monoclinic ZrO2 (P21/c), Ge on Zr's site next to interstitial F, charge 0, spin 1/2, about C1 symmetry, nucleus: O with 1 O at 2.07 Å and 3 Zr at 2.10 to 2.16 Å, 2.07 Å from the atom with the most spin by PBEsol on HSE06 geometries (remark: a lower, rearranged state exists) => isotropic hyperfine parameter a for ¹⁷O -34.2 MHz, electron–nuclear dipolar coupling constant T for ¹⁷O (A∥ = A_iso + 2T) -58.0 MHz, ¹⁷O NQCC -4.01 MHz, Voronoi spin population of the atom 0.362 electrons
monoclinic Ga₂O₃, S-S pair (S_O–S_O), charge +1, spin 1/2, on the O site with 3 Ga at a mean 1.91 Å and the O site with 3 Ga at a mean 1.91 Å, about Ci symmetry, nucleus: O with 4 Ga at 1.87 to 2.12 Å, 2.88 Å from the atom with the most spin, mean of 2 alike by DD-PBE0 on HSE06 geometries (remark: this charge is never the stable one) => isotropic hyperfine parameter a for ¹⁷O -10.2 MHz, electron–nuclear dipolar coupling constant T for ¹⁷O (A∥ = A_iso + 2T) -2.58 MHz, ¹⁷O NQCC -1.89 MHz, Voronoi spin population of the atom 0.015 electrons
ferroelectric orthorhombic HfO₂, Ta-Mg pair (Ta_Hf–Mg_Hf), charge -2, spin 1/2, about C1 symmetry, nucleus: O with 2 Hf at 2.04 to 2.11 Å and 1 Ta at 2.13 Å, 2.13 Å from the atom with the most spin by DD-PBE0 on HSE06 geometries (remark: the electron may be partly the host's own) => isotropic hyperfine parameter a for ¹⁷O -2.34 MHz, electron–nuclear dipolar coupling constant T for ¹⁷O (A∥ = A_iso + 2T) -3.57 MHz, ¹⁷O NQCC 2.32 MHz, Voronoi spin population of the atom 0.042 electrons
bixbyite In₂O₃ (Ia-3), O-Sn pair (Oᵢ–Sn_In), charge 0, spin 1/2, on the In site with 6 O at a mean 2.19 Å, about C1 symmetry, nucleus: O with 4 In at 2.08 to 2.25 Å, 2.52 Å from the atom with the most spin by r²SCAN on HSE06 geometries (remark: this charge is never the stable one; in a test radical the isotropic part was over 25% off the all-electron value) => isotropic hyperfine parameter a for ¹⁷O -7.74 MHz, electron–nuclear dipolar coupling constant T for ¹⁷O (A∥ = A_iso + 2T) -5.63 MHz
hexagonal La₂O₃ (P-3m1), N-N pair (N_O–N_O), charge +2, spin 1, on the O site with 6 La at a mean 2.73 Å and the O site with 4 La at a mean 2.39 Å, about Cs symmetry, nucleus: O with 4 La at 2.36 to 2.42 Å, 3.15 Å from the atom with the most spin, mean of 2 alike by PBEsol on HSE06 geometries => isotropic hyperfine parameter a for ¹⁷O -1.13 MHz, electron–nuclear dipolar coupling constant T for ¹⁷O (A∥ = A_iso + 2T) -0.86 MHz, Voronoi spin population of the atom 0.019 electrons
zircon (ZrSiO₄), N substituting for O (N_O), charge +2, spin 1/2, about C1 symmetry, nucleus: O with 1 N at 1.40 Å, 1 Si at 1.78 Å and 2 Zr at 2.45 to 2.53 Å, 1.4 Å from the atom with the most spin by r²SCAN on HSE06 geometries (remark: a lower, rearranged state exists; in a test radical the isotropic part was over 25% off the all-electron value) => isotropic hyperfine parameter a for ¹⁷O -26.2 MHz, electron–nuclear dipolar coupling constant T for ¹⁷O (A∥ = A_iso + 2T) -14.5 MHz
alpha-Al₂O₃ (R-3c), Ge-Ca pair (Ge_Al–Ca_Al), charge +2, spin 1, about C1 symmetry, nucleus: O with 3 Al at 1.86 to 1.93 Å and 1 Ca at 2.14 Å, 2.14 Å from the atom with the most spin by HSE06 => isotropic hyperfine parameter a for ¹⁷O -32.7 MHz, electron–nuclear dipolar coupling constant T for ¹⁷O (A∥ = A_iso + 2T) -32.8 MHz, ¹⁷O NQCC -5.98 MHz, η_EFG 0.29, Voronoi spin population of the atom 0.391 electrons, l = 0 projected spin population in the atom's PAW sphere 0.011 electrons
rutile TiO₂, H-Mg pair (Hᵢ–Mg_Ti), charge 0, spin 1/2, about C1 symmetry, nucleus: O with 3 Ti at 1.93 to 1.99 Å, 2.72 Å from the atom with the most spin by PBEsol on HSE06 geometries (remark: this charge is never the stable one) => isotropic hyperfine parameter a for ¹⁷O -5.32 MHz, electron–nuclear dipolar coupling constant T for ¹⁷O (A∥ = A_iso + 2T) -7.27 MHz, ¹⁷O NQCC 1.05 MHz, Voronoi spin population of the atom 0.045 electrons
HfZrO4 (Pc), Al on Zr's site next to Y on Hf's site, polar orthorhombic phase, Hf and Zr in alternate (001) planes, charge -1, spin 1/2, about C1 symmetry, nucleus: O with 2 Zr at 2.02 to 2.26 Å and 1 Hf at 2.14 Å, 2.59 Å from the atom with the most spin by r²SCAN on HSE06 geometries (remark: this charge is never the stable one; in a test radical the isotropic part was over 25% off the all-electron value) => isotropic hyperfine parameter a for ¹⁷O -18.4 MHz, electron–nuclear dipolar coupling constant T for ¹⁷O (A∥ = A_iso + 2T) -15.4 MHz
MgO (Fm-3m), Li on Mg's site, charge +1, spin 1, about Cs symmetry, nucleus: O with 5 Mg at 2.12 to 2.23 Å and 1 Li at 2.31 Å, with the most spin, mean of 2 alike by HSE06 (remark: HSE06, which gave the structure, may spread the hole too far) => isotropic hyperfine parameter a for ¹⁷O -18.2 MHz, electron–nuclear dipolar coupling constant T for ¹⁷O (A∥ = A_iso + 2T) -47.7 MHz, ¹⁷O NQCC -12.4 MHz, η_EFG 0.03, Voronoi spin population of the atom 0.634 electrons, l = 0 projected spin population in the atom's PAW sphere 0.009 electrons
rutile SnO2 (P42/mnm), Os on Sn's site, charge +3, spin 1/2, about D2h symmetry, nucleus: O with 3 Sn at 2.04 to 2.12 Å, 3.76 Å from the atom with the most spin, mean of 4 alike by PBEsol on HSE06 geometries => isotropic hyperfine parameter a for ¹⁷O -11.5 MHz, electron–nuclear dipolar coupling constant T for ¹⁷O (A∥ = A_iso + 2T) -4.22 MHz, ¹⁷O NQCC 6.99 MHz, Voronoi spin population of the atom 0.026 electrons
quartz (SiO₂) (P3₂21), Cu-Hf pair (Cuᵢ–Hf_Si), charge 0, spin 1/2, about C1 symmetry, nucleus: O with 2 Si at 1.63 to 1.64 Å and 1 Cu at 2.17 Å, 2.17 Å from the atom with the most spin by HSE06 (remark: this charge is never the stable one) => isotropic hyperfine parameter a for ¹⁷O -25.4 MHz, electron–nuclear dipolar coupling constant T for ¹⁷O (A∥ = A_iso + 2T) -2.09 MHz, ¹⁷O NQCC -5.15 MHz, η_EFG 0.59, Voronoi spin population of the atom 0.019 electrons, l = 0 projected spin population in the atom's PAW sphere 0.003 electrons
cubic Y₂O₃, Si-Si pair (Si_Y–Si_Y), charge +1, spin 1/2, on the Y site with 6 O at a mean 2.28 Å and the Y site with 6 O at a mean 2.28 Å, about C1 symmetry, nucleus: O with 4 Y at 2.22 to 2.39 Å, 2.39 Å from the atom with the most spin by r²SCAN on HSE06 geometries (remark: this charge is never the stable one; in a test radical the isotropic part was over 25% off the all-electron value) => isotropic hyperfine parameter a for ¹⁷O -18.8 MHz, electron–nuclear dipolar coupling constant T for ¹⁷O (A∥ = A_iso + 2T) -3.70 MHz
zircon-type HfSiO₄, vacancy-B pair (Vac_O–B_Si), charge +2, spin 1/2, about Cs symmetry, nucleus: O with 1 Si at 1.63 Å and 2 Hf at 2.09 to 2.40 Å, 2.57 Å from the atom with the most spin, mean of 2 alike by DD-PBE0 on HSE06 geometries => isotropic hyperfine parameter a for ¹⁷O -12.4 MHz, electron–nuclear dipolar coupling constant T for ¹⁷O (A∥ = A_iso + 2T) -10.6 MHz, ¹⁷O NQCC 3.11 MHz, Voronoi spin population of the atom 0.058 electrons